DFT results

Task: estimate the transition-state theory on r2SCAN+rVV10 result for the reaction O-[C3H9Si]* + TaCl5 → O-TaCl4* + [C3H9Si]Cl at a full inhibitor layer of (dimethylamino)trimethylsilane (bound by SiMe3(NMe2) + H* → SiC3H9* + C2H7N; 0.7 per nm²) on methylated a-SiO2 (SiOCH model) with 2.8 Si-CH3 and 1.4 OH per nm² (supercell area 1.45 nm², p_gas = 10 Pa) (remark: not checked against measurements; one patch of a glass that a learned potential made; the slab may have a lower form; with estimated vibrations).
Answer: log10 of the net rate per site in s⁻¹ at 250 °C, ignoring competing reactions -12.4, log10 of the net rate per site in s⁻¹ at 400 °C, ignoring competing reactions -9.8 and log10 of the net rate per site in s⁻¹ at 550 °C, ignoring competing reactions -8.1